Mg2Si3O8 (C2/m), (110) surface, 4.7 Å film
functional: PBEsol
surface energy per unit area: 1.11 J m⁻²